DFT results

| Crystal | Symmetry | System | Theory | Remark | Result |
|---|---|---|---|---|---|
| Ti2AlN | P63/mmc | interstitial Li | PBEsol on r2SCAN geometries | not checked against measurements | Li defect formation energy (reference: elemental bulk Li) 1.94 eV |
| hydroxylated m-HfO2(-111) with terminal and bridging OH coverages of 2.3 and 2.3 nm⁻² | - | surface Hf atom (bonded to 6 O, and to N of the adsorbate; 1.8 Å below the adsorbate-free surface's top heavy atom; one of 2 alike) beside the adsorbed product of the step O-H* + ZrCp(NMe2)3 → O-Zr(C5H5)(NMe2)2* + HNMe2, at a coverage of 0.76/nm² | r2SCAN on r2SCAN+rVV10 geometries | the product may have lower forms | ground-state partial charge on Hf from Bader analysis 2.64 e; Q_Bader of Hf (final state, incl. core-hole charge) 2.76 e; spread of initial-state Hf 4f7/2 binding-energy shifts over like sites (maximum minus minimum) 0.12 eV |
| fluorinated α-Al2O3(0001) with 10.2×10¹⁴ F/cm² | - | ligand transfer F* + GeCl4 → Cl* + GeFCl3, which hands Cl to a top Al atom (originally bonded to 2 O and 2 F), in-plane supercell area: 1.37 nm2 | r2SCAN+rVV10 | not checked against measurements; the starting site has a lower form | pre-reaction adsorption energy, negative for a bound state -0.46 eV; E_rxn, isolated reactants to isolated products 0.28 eV; energy of reaction from the isolated reactants to the adsorbed products, without desorption -0.42 eV; desorption energy of the gaseous reaction product 0.70 eV |
| α-quartz silica | - | pair made of a germanium dopant on a silicon site and a tin dopant on a silicon site, overall spin moment 1 μB when the defect charge is -1, 0 μB when it is -2 | HISS + one-dimensional multiphonon theory with HSE06 coupling | the same atoms are lower as another defect; the repulsion is overstated; such values missed their lab check badly, and real capture can be far faster | electron trapping cross-section at 300 K, direct multiphonon mechanism, trap charge -1 before capture 4.1e-18 cm² |